Calculated properties

We ran PBEsol on Rb4HCl3 in P4/mmm, #123 and found that its electron effective mass is 0.50 m_e.

We ran LDA+SOC on CdNiPd2 in Pmm2, #25 (moments aligned ferromagnetically) and found that its largest spin moment on one atom is 0.245 μB.

When NiCoSi4 in R-3m, #166 (under uniaxial strain of +1.5% in the [0001] direction) is calculated with LDA, the density of states within about 0.2 eV of the Fermi level is 0.208 states/eV per atom.

We ran RPBE on ordered W0.5Mo0.5Ru3 in P-6m2, #187 and found that its density of states within about 0.2 eV of the Fermi level is 1.046 states/eV per atom.